Simulation summary

CdZn2STe2 (I-4m2); PBEsol; stiffness matrix element C13: 44.46 GPa; stiffness matrix element C33: 70.79 GPa; stiffness matrix element C44: 26.22 GPa; Poisson's ratio (Voigt–Reuss–Hill average): 0.329; longitudinal sound velocity v_l (polycrystalline): 3.830 km s⁻¹; polycrystalline transverse sound velocity: 1.934 km s⁻¹
ordered InAs0.4Sb0.6 (C2/m), neutral Sb_{In} defect (site 1 of 3), supercell size: 30 atoms, reference: pure elements; r2SCAN; energy of formation: 0.40 eV
MoNi2Si2 (P4/mbm); r2SCAN; mean atomic volume: 11.8 Å³ per atom
RbMg4Sb3 (R-3m), In_{Mg} defect (4-fold site), substitution level 1/16; r2SCAN; substitution energy: 1.26 eV